DFT results

Q: What does r2SCAN give for an O atom (bonded to 4 Zn; 3.34 Å from the defect) at an O vacancy holding two H (charge 0; as two H on metals; the missing O was bonded to 1 Ga and 3 Zn; nearest metals Zn at 1.6 Å, Ga at 2.0 Å, Zn at 2.2 Å, Zn at 2.3 Å and Ga at 3.3 Å) in amorphous Ga-Zn-O with Ga:Zn = 1:5 (remark: such values missed their lab check; a learned potential made the glass)?
A: The ¹⁷O quadrupolar coupling constant C_Q is 2.09 MHz and the quadrupolar asymmetry parameter ηQ is 0.67.

Q: What does r2SCAN molecular dynamics give for one impact of a neutral 50 eV Ar atom on freestanding graphene (normal incidence, impact line 0.76 Å from one top C atom and 0.86 Å from another top C atom, slab at 0 K) (remark: not checked against measurements; one trajectory, not a mean)?
A: The N_broken, slab bonds still broken between remaining atoms after relaxing is 4 and the number of bonds newly made in the slab between the atoms left, after relaxation is 3.

Q: What does ωB97M-V/SMD//B3LYP-D4 give for the third intermediate in the aqueous cleavage of the Si-N bond of SiF3-N(CH3)SiH3 (a cluster model of SiCN) by F⁻ (3 further explicit waters, etchant at 1 mol/L, associative path; at this point: adduct)?
A: The bond order (Wiberg) of the Si–N linkage to the departing fragment is 0.39, the partial charge on the central Si from IAO population analysis is 1.95 e, the IAO charge on the leaving N is -0.78 e and the Si-O WBO (newly formed bond) is 0.58.

Q: What does PBEsol ΔSCF on HSE06 geometries give for a Si atom (bonded to 4 O at 1.62 to 1.67 Å; 5.1 Å from the defect's centre; 0.6 Å into the amorphous SiO2 from the interface) at interstitial H (charge +1; 0.6 Å into the amorphous SiO2 from the interface) in a stack of monoclinic HfO2(001) on amorphous SiO2 (remark: atoms' shifts narrowly missed their lab check; one small model of the interface; the frozen core made Si's shifts 12% too large in test molecules)?
A: The Si 2p chemical shift relative to the same atom in the absence of the defect is 0.27 eV, the initial-state Si 2p binding energy shift relative to the same atom in the defect-free structure is 0.28 eV and the core-hole screening contribution to the Si 2p shift with respect to the same atom in the absence of the defect is -0.01 eV.

Task: estimate the rev-vdW-DF2 result for a bilayer of PtSSe (S-Pt-Se from the bottom) on PtS2 sliding from AbC AcB to AbC BaC stacking (sites lettered from the bottom, anions in capitals, strained to a common lattice) (remark: not checked against measurements; sensitive to the choice of valence shells).
Answer: binding energy between the layers in the AbC AcB stacking 21.57 meV/Å², interlayer sliding barrier, starting from the AbC AcB stacking 28.46 meV per unit cell, sliding barrier normalized by interface area, out of AbC AcB stacking 2.557 meV/Å², interlayer sliding barrier, starting from the AbC BaC stacking 26.09 meV per unit cell and ideal interlayer shear strength for sliding from AbC AcB stacking 621 MPa

Task: estimate the rev-vdW-DF2 result for an ordered monolayer of the phosphonic acid C12H27O3P (R-PO(OH)2 → RPO3* + H2, R = dodecyl) on clean Rh(111) (Γ = 4.02 molecules nm⁻², 1/cell) (remark: this kind of calculation missed its lab check).
Answer: z_max(molecules) − z_max(uncoated surface), excluding H atoms 14.0 Å

Task: estimate the r2SCAN+rVV10 result for (0001)-oriented wurtzite Al0.67Sc0.33N between shorted (111)-oriented platinum electrodes (t = 8 cation planes, chain-ordered alloy with zigzag chains of the less abundant cation, fcc Pt lattice-matched to the film by strain, abrupt single-domain model, top interface with a complete Sc layer in place of the film's outermost cations, P away from the top interface) (remark: the same calculation in HSE06 missed its lab check).
Answer: n-type SBH (polarization away from the interface) 2.29 eV, conduction-band offset from the electrode Fermi level (P toward the interface) 2.11 eV, hole barrier Φh at the interface with negative bound polarization charge 0.87 eV and hole Schottky barrier height with polarization pointing toward the interface 1.05 eV

Task: estimate the r2SCAN with HSE06 band edges result for a Ba-on-Ga substitution (BaGa) in ordered Ga0.75Al0.25P (space group P-43m, No. 215) (ordered alloy, elemental reference states for all atomic chemical potentials) (remark: not converged with the cell's size; not checked against measurements).
Answer: formation energy (EF = Eg/2) 2.31 eV and q minimizing the formation energy E_f(q) at EF = Eg/2 above the VBM -1 e

Task: estimate the r2SCAN result for a Zn atom (bonded to 4 O; 3.66 Å from the defect) at an O vacancy (charge +2; the missing O was bonded to 2 In and 2 Zn; nearest metals In at 2.4 Å, In at 2.5 Å, Zn at 2.6 Å, Zn at 2.6 Å and Zn at 3.4 Å) in amorphous In-Zn-O with In:Zn = 1:5 (remark: such values missed their lab check; a learned potential made the glass).
Answer: ⁶⁷Zn NMR quadrupolar coupling parameter C_Q 14.4 MHz and quadrupolar asymmetry parameter ηQ 0.19

Task: estimate the HSE06 ΔSCF on r2SCAN geometries result for the Sr-Zr pair (SrHf–ZrHf) in monoclinic hafnium oxide (charge -2, atom: Sr with 7 O at 2.27 to 2.46 Å, part of the defect) (remark: such values missed their lab check, which had only other elements).
Answer: Sr 3d binding energy minus that of strontium substituting for hafnium in charge state -2 0.04 eV

Task: estimate the HSE06 on r2SCAN+rVV10 geometries result for Zn-Mo co-doped h-BN-like GaN (25% Zn, 8.33% Mo of cation sites), constrained to be planar (fully relaxed, single Ga32Zn12Mo4N48 SQS) (remark: not checked against measurements; an electronic state is unsure; a structure has almost no gap, so the k-mesh may be too coarse; a structure wasn't relaxed in its final electronic state).
Answer: ΔE vs. wurtzite (B4) 333.7 meV per formula unit

Q: What does PBEsol give for the band of the bend of OH bonded to two Al (the 3rd highest in wavenumber of 4 such; one mode per cell) at the reacting site after the step O-H* + Si(nPr)Cl3 → O-Si(nPr)Cl2* + HCl on hydroxylated α-Al2O3(0001), with 15.3 bridging OH per nm² (1.4 nm² cell) (remark: not checked against measurements; the product may have lower forms)?
A: The integrated IR absorption intensity per cell, polarised along the surface normal is 1.6 km/mol.

Q: What does ωB97X-D3(BJ) give for the product complex of the gas-phase protolysis Rh(C2H4)2Cp + CH3CH2OH → Rh(CH3CH2O)(C2H4)2 + CpH (singlet)?
A: The S_rel (298 K, 1 bar, separated reactants as zero) is -183.4 J/(mol K) and the Hirshfeld charge of the first reactant fragment is 0.25 e.

Q: What does HSE06 on r2SCAN geometries give for Si interstitial at the vacancy-type Frank partial in silicon (Si) (space group Fd-3m, No. 227) (Burgers vector 1/3⟨111⟩, line along ⟨110⟩, fault plane (111), core structure: 5/7 ring, with every atom fourfold, one defect per 15.4 Å of line) (remark: not checked against measurements)?
A: The lowest-formation-energy charge state in the dislocation core, EF at midgap is 0.00 e, the thermodynamically stable defect charge state in bulk, midgap Fermi level is 2 e, the ε(+2/+1) − E_VBM in the bulk is 0.70 eV, the ε(+1/0) − E_VBM in the bulk is 0.76 eV and the ε(0/-1) − E_VBM in the bulk is 0.96 eV.

Q: What does r2SCAN give for Zr on Y's site next to a vacancy of O in cubic Y2O3 (space group Ia-3) (charge -1, on the Y site with 6 O at 2.25 to 2.33 Å) (remark: the ground state's spin is unsure; the vacancy's electrons may be shared out unevenly)?
A: The O Bader charge (one atom, 3.1 Å from the defect center) is -1.44 e, the Y Bader charge (one atom, 3.2 Å from the defect center) is 1.63 e, the O Bader charge (one atom, 3.4 Å from the defect center) is -1.48 e, the Y Bader charge (one atom, 3.5 Å from the defect center) is 2.19 e, the O Bader charge (one atom, 3.6 Å from the defect center) is -1.49 e and the O Bader charge (one atom, 3.7 Å from the defect center) is -1.48 e.

Task: estimate the r2SCAN+rVV10 on rescaled rev-vdW-DF2 geometries result for outward diffusion of H at the Mo/Si-terminated tetragonal MoSi2(110) surface (least tightly bound of 5 adsorbed H per cell (9.3 per nm²), returning to its most stable surface site from its most stable site up to 2.15 Å below, with the others kept on the surface) (remark: not checked against measurements).
Answer: overall activation energy (no ZPE) 0.25 eV

Task: estimate the r2SCAN result for an O atom (bonded to 2 Ga and 1 Zn at 1.81 to 1.92 Å) in amorphous In-Ga-Zn oxide (In:Ga:Zn = 1:1:2) (defect-free, quenched sample 8) (remark: such values missed their lab check; a learned potential made the glass).
Answer: ¹⁷O quadrupolar coupling constant C_Q 3.56 MHz and quadrupolar asymmetry parameter ηQ 0.89

Q: What does rev-vdW-DF2 give for an ordered monolayer of the phosphonic acid C8H19O3P (R-PO(OH)2 → RPO3* + H2, R = octyl) on bare Ta(110) (remark: not checked against measurements; a small difference, which magnifies errors)?
A: The incremental reaction energy per added molecule (3.72 → 4.35 nm⁻², negative if exothermic) is -3.2 eV and the incremental reaction energy per added molecule (4.35 → 5.21 nm⁻², negative if exothermic) is -2.7 eV.

Task: estimate the PBEsol ΔSCF on r2SCAN geometries result for a Zr atom (bonded to 4 O at 2.08 to 2.23 Å, 1 H at 2.17 Å and 1 Ti at 3.06 Å; bonded to the added H; 2.8 Å into the orthorhombic Hf0.5Zr0.5O2 from the electrode's outer plane that the polarization points towards) at interstitial H (1.8 Å into the orthorhombic Hf0.5Zr0.5O2 from the electrode's outer plane that the polarization points towards) in a stack of TiN(111)/Hf0.5Zr0.5O2/TiN(111) heterostructure with an orthorhombic Hf0.5Zr0.5O2 layer (remark: atoms' shifts narrowly missed their lab check; one small model of the interface; the stack's own moments are left out; without the defect, a final state screened by an electron from the metal, up to 1 eV under the poorly screened one; a final state screened by an electron from the metal, up to 1 eV under the poorly screened one).
Answer: Zr 3d chemical shift relative to the same atom in the absence of the defect 0.07 eV, initial-state Zr 3d binding energy shift relative to the same atom in the defect-free structure 0.06 eV and core-hole screening contribution to the Zr 3d shift with respect to the same atom in the absence of the defect 0.01 eV

Task: estimate the ωB97M-V/SMD//B3LYP-D4 with no outer waters result for [As(C3H3O4)2(OH)4]⁻(aq) (octahedral, singlet, ligand bound by 2 carboxyl O, protonated at carboxyl O ×2; ligand, in any protonation state: malonate).
Answer: As–O(carboxyl) Wiberg bond index 0.40, lowest As–OH Wiberg bond index 0.67 and maximum As–OH Wiberg bond index 0.71

Q: What does HSE06 give for a W-on-Si substitution (WSi) in 3C-silicon carbide (space group F-43m, No. 216) (N↑ − N↓ equivalent to 1 μB at q = +1 and 2 μB at q = 0) (remark: such barriers missed their lab check, and real ones can be far lower)?
A: The classical e⁻ capture barrier (CCD curve crossing, q_initial = +1) is 0.02 eV, the non-radiative electron-capture barrier by Marcus theory, starting from charge state +1 is 0.02 eV and the Marcus hole-capture barrier, q = 0 is 1.71 eV.

Q: What does HSE06 on r2SCAN geometries give for an O atom (bonded to 3 Ga at 1.86 to 1.92 Å) in In-Ga-Zn oxide (amorphous, 1:4:1 metal atomic ratio) (melt-quench model no. 3, without defects) (remark: such values missed their lab check; a learned potential made the glass)?
A: The ¹⁷O quadrupolar coupling constant C_Q is 6.14 MHz.

Task: estimate the r2SCAN+rVV10 result for a single Hf adatom at a close-packed step on vicinal Cu(100) (remark: this method missed its lab check on metal adatoms; one such structure, met by chance).
Answer: E_ads relative to the isolated atom, incorporated or surface-restructured configuration -5.884 eV

Task: estimate the RPBE on rescaled r2SCAN geometries result for a free-standing 4.01 nm thick (110) film of RuAl (space group Pm-3m) (19 atomic layers) (remark: not checked against measurements).
Answer: formation energy per atom relative to the parent bulk crystal at 0 K 0.088 eV atom⁻¹ and excess energy normalized by the nominal surface area at 0 K 2.07 J/m²